Simulation summary

Formula & Space group & Theory & Formation energy from the elements [eV/atom] \\
\hline
BiSb$_3$Sc$_4$Te$_4$ & I4mm & DFT (PBEsol) & -0.82 \\
Au$_2$GeHgS$_2$Te$_2$ & Fmm2 & hybrid DFT (HSE06) & -0.10 \\